Ca3Au2Zn2Sb4 in P-3m1, lutetium-on-calcium substitution (12-fold site), 1 out of 9; r²SCAN+SOC; density of states within about 0.4 eV of the Fermi level: 0.259 states/eV per atom
CaPt3Ga2 in P6/mmm; SevenNet-0 (machine-learned potential); shear modulus (Hill average): 34.39 GPa; Young's modulus (Hill average): 95.61 GPa; elastic constant C11: 178.3 GPa; elastic constant C12: 115.7 GPa; elastic constant C13: 124.7 GPa; elastic constant C33: 230.8 GPa
NbRhCoGa in F-43m, zinc-on-gallium substitution, 1 out of 8; r²SCAN; density of states within about 0.4 eV of the Fermi level: 0.285 states/eV per atom; spin polarisation near the Fermi level: 87.41 %; net spin moment of the cell: 15 μB; largest spin moment on one atom: 1.621 μB
Li2Cu2TiS4 in I-42m, neutral Cu vacancy, 36-atom cell; GGA-PBEsol (remark: doubtful); net spin moment of the cell: 0.333 μB; largest spin moment on one atom: 0.046 μB
Mn5Al8 in R3m, titanium-on-manganese substitution (next to 8 Al and 4 Mn), 1 out of 10; r²SCAN (remark: doubtful); substitution energy: -0.44 eV
ordered Hf0.75Zr0.25O2 in Pm, nitrogen-on-oxygen substitution (site 2 of 8), 1 out of 16; HSE (remark: doubtful: it includes the strain energy of another functional's geometry); substitution energy: 5.21 eV
(100)-oriented AgAl3 surface in P4/nmm, 10.1-Å-thick slab; DFT-LDA; work function: 4.39 eV
FePt6Cu in P4/mmm, gallium-on-copper substitution, 1 out of 4; GGA-PBEsol; density of states within about 0.4 eV of the Fermi level: 0.858 states/eV per atom; spin polarisation near the Fermi level: -8.28 %; largest spin moment on one atom: 3.239 μB
Ti2FeIr in Fm-3m, neutral Ti-on-Fe antisite, 32-atom cell, from the pure elements; r²SCAN; formation energy: 0.56 eV
Mg2ZnO3 in P4_2/mmc, mercury-on-zinc substitution, 1 out of 8; OFR2 (remark: doubtful: it includes the strain energy of another functional's geometry); substitution energy: 2.69 eV
Hf3TiPd2 in P4mm, neutral Pd vacancy (13-fold site), 24-atom cell, from the pure elements; PET-MAD-S 1.6 (machine-learned potential); formation energy: 2.21 eV
Y3Zn2Al3 in Cmcm, neutral aluminum antisite on the yttrium site (next to 5 Al, 6 Y and 4 Zn), 48-atom supercell; r²SCAN; density of states within about 0.4 eV of the Fermi level: 0.565 states/eV per atom
VFeGa, film, in (110) orientation,, thickness of about 10 Å, with substitution of the outermost Ga by In; optB88-vdW; work function: 4.32 eV
SrYCuSeTe2 in Cmcm; r²SCAN; volume: 27.8 Å³/atom
(10-10)-oriented Zr2Co3Al surface in P6_3/mmc, 4.4-Å-thick slab; HSE (remark: doubtful); work function: 3.37 eV
Ca3Ag6Sn4Si2 in C2/m; GGA-PBEsol; formation energy: -0.32 eV/atom